Calculated properties

r2SCAN with semicore states predicts that an O atom (bonded to 2 In and 1 Ga at 1.87 to 2.19 Å) in amorphous phase of In-Ga-Zn-O with 2:1:1 cation stoichiometry (undefected host, quenched structure no. 2) (remark: such values missed their lab check; a learned potential made the glass) has a C_Q (e²qQ/h) of ¹⁷O of 5.43 MHz. harmonic transition-state theory on RPBE//rev-vdW-DF2 predicts that MoBr₄(a) → MoBr₃(a) + Br(a) on the Mo(110) surface with a preadsorbed bromine density of 5.3 atoms/nm² (A = 1.12 nm²) (remark: the layer rearranges into a higher form than its reference, and a lower one may exist; the barrier may be too high, as the path starts above the reactants' lowest state; no saddle, and the path may rise further) has a log10 of the reverse reaction rate per site in s⁻¹ at unit coverages and 300 °C of 0.3. detailed balance with unit sticking on RPBE//rev-vdW-DF2 predicts that SiCl3OC(CH3)(CHC(CH3)(O)) adsorbed on Si-terminated PtSi(011) (axes b < a < c) (remark: the same calculation in rev-vdW-DF2 missed its lab check on binding energies; a lower, chelated state may have been missed) has a lg(k_des/s⁻¹) at T = 200 °C of 8.0, a lg(k_des/s⁻¹) at T = 300 °C of 9.9 and a lg(k_des/s⁻¹) at T = 400 °C of 11.2. PBEsol on r2SCAN+rVV10 geometries predicts that perovskite-phase BaSnO₃ ((110) film at 0% biaxial strain, space group Pm-3m, pseudocubic axes a ≤ b) (remark: not checked against measurements) has a site-averaged aa component of the O Born effective charge tensor of -2.41 e, a mean Born charge of oxygen in the b direction of -2.40 e and a mean Born effective charge Z*cc of O of -2.41 e. optB88-vdW//r2SCAN+rVV10 predicts that the reaction [C6H5N]H* + HfCl4 → [C6H5N]HfCl3* + HCl at a full inhibitor layer of aniline (bound by aniline → C6H6N* + H*; 1.4 per nm²), less one molecule per cell, on dried a-SiO₂ with strained, exposed Si sites and 1.4 free OH/nm² (supercell area of 1.45 nm²) (remark: not checked against measurements; an unconfirmed saddle; one patch of a glass that a learned potential made; the slab has a lower form) has a transition-state energy relative to the separated reactants of 0.34 eV and a transition-state energy relative to the adsorbed state of 1.70 eV. r²SCAN gives vacancy-assisted molybdenum migration in cubic TaC (tantalum carbide) in #225 (substitutional on the Ta site, paired with V_Ta) a Bader charge of Mo in the lowest-energy configuration of 1.34 e, a local magnetic moment on Mo in the most stable configuration of 0.0 Bohr magnetons, a defect-induced volume change upon relaxation, lowest-energy state of -3.4 Å³ and a shortest Mo-C distance in the lowest-energy state of 2.19 Å. PBE0-D3(BJ) gives the gas-phase reaction SnCl3(OEt) → SnCl3 + OEt a Sn-O bond length to the leaving ligand in the reactant of 1.933 Å, a Σ(Wiberg-Mayer bond orders) to the leaving ligand of 0.76, a compliance-based force constant of the bond that breaks of 348 N/m, a sum of Bader atomic charges over the leaving ligand in the reactant of -0.56 e and an electronic dissociation energy to frozen fragments of 304 kJ mol⁻¹. GGA-PBEsol predicts that polar orthorhombic (Pca21) HfO2 with Y on 6.25% of the cation sites and Nb on 6.25% of the cation sites ((001) film at +2% biaxial strain, one quasi-random Hf28Y2Nb2O64 cell, single domain, axis 1 the long one and 3 along the polarization as counted from fluorite) (remark: not checked against measurements) has a second-order elastic constant C44 of 82 GPa, a second-order elastic constant C55 of 66 GPa and a second-order elastic constant C66 of 103 GPa. ωB97X-D3(BJ) predicts that the reactant complex of the gas-phase oxidative addition Ru(CH3)Cp(CO) + HI → RuH(CH3)CpI(CO) (in the singlet electronic state) has a ΔS with respect to the free reactants at 298 K and 1 bar of -149.3 J/(mol K) and a Hirshfeld charge of the first reactant fragment of -0.18 e. RPBE//r2SCAN+rVV10 gives the reaction N-SiH3* + NH3 + NH3 → N-SiH2(NH2)* + H2 + NH3 (co-reactant's ligand exchange; following N-H* + SiH3(NiPr2) → N-SiH3* + HNiPr2; the grafted Si is bonded to one NH of the surface) on β-Si₃N₄(0001) surface with 6.0 NH₂/nm² and 6.0 NH/nm² (surface supercell of 1.50 nm²) (remark: r2SCAN+rVV10 missed its lab check on barriers) a forward reaction barrier from the adsorbed state of 1.48 eV, a transition-state energy relative to the separated reactants of 1.30 eV and a backward barrier from the adsorbed products of 1.54 eV. r2SCAN-D4//ωB97X-D3(BJ) predicts that the gas-phase dissociative electron attachment e⁻ + α-terpinene → C9H13⁻ (SMILES C[CH]C1=CC=C(C)CC1) + CH3 (parent molecule: 1-isopropyl-4-methyl-1,3-cyclohexadiene) (remark: not checked against measurements) has a thermochemical onset at 0 K of 1.80 eV. r2SCAN+rVV10 gives the reaction [C4H9S]* + HfCl4 → Cl* + [C4H9S]HfCl3* at a full inhibitor layer of butanethiol (bound by BuSH + OH* → C4H9S* + H2O; 3.1 per nm²), less one molecule per cell, on amorphous Ta2O5 with 4.7 OH per nm² (1.27 nm² cell) (remark: an unconfirmed saddle; one patch of a glass that a learned potential made; the slab has a lower form) a length of the reacting Hf–S bond in the transition-state structure of 2.64 Å, a length of the reacting Cl–Ta bond in the transition-state structure of 2.37 Å, a length of the reacting Hf–Cl bond in the transition-state structure of 3.58 Å and a length of the reacting S–Ta bond in the transition-state structure of 2.54 Å. ωB97M-V/SMD//B3LYP-D4 with no outer waters predicts that the aqueous species Cu(SO₄)(H₂O)₃⁻ (roughly tetrahedral, singlet, ligand bound by 1 sulfuryl O; ligand, in any protonation state: sulfate) has a HOMO energy level (E_HOMO) of -8.140 eV, a LUMO level (possibly a diffuse orbital) of 0.601 eV, a gas-to-solution transfer energy (continuum solvent model) of -391.8 kJ mol⁻¹ and a dipole moment relative to the centre of mass of 19.30 D. RPBE ΔSCF on r2SCAN+rVV10 geometries predicts that a C atom (bonded to 3 H and O; C-O 1.40 Å) of intact adsorbed Ti(OMe)4 on bare RuAl(110) (coverage 1.00 per nm²) (remark: its lab check passed, but had no case like this) has an EB(C 1s) (EF = 0, calibrated to one experimental line) of 285.79 eV. ωB97M-V//ωB97X-D3(BJ) predicts that gaseous CF3CHCF (remark: not checked against measurements) has an EA_ad of 2.47 eV. r²SCAN gives an O atom (bonded to 1 In and 3 Zn; 3.19 Å from the defect) at interstitial H (charge -1; as H on metal; nearest metals Ga at 1.7 Å, In at 1.9 Å, Zn at 2.7 Å, In at 3.1 Å and Zn at 3.2 Å) in amorphous phase of In-Ga-Zn-O with 1:1:2 cation stoichiometry (remark: not checked against measurements; a learned potential made the glass; usually not the lowest form at this charge; without the cell's charged background, about 0.2 eV higher per unit of positive charge; with the core hole its sign may differ) an initial-state O 1s binding energy relative to the average for oxygen in the defect-free film of 0.13 eV and an O 1s binding energy shift in the initial-state approximation, relative to the same atom without the defect of 0.02 eV.